First-principles data

When an O vacancy with added F near the interface of amorphous Al2O3 on bixbyite In2O3(001) (2.4 Å into the bixbyite In2O3 from interface 1) is calculated with HSE (remark: one site in one model; not checked against measurements), the binding energy (positive if bound) relative to interstitial F 7.2 Å into the bixbyite In2O3 (Fermi level at the VBM of bixbyite In2O3) is 0.23 eV, the binding energy (positive if bound) relative to interstitial F 7.2 Å into the bixbyite In2O3 (Fermi level at mid-gap of bixbyite In2O3) is 2.83 eV and the binding energy (positive if bound) relative to interstitial F 7.2 Å into the bixbyite In2O3 (Fermi level at the CBM of bixbyite In2O3) is 3.10 eV.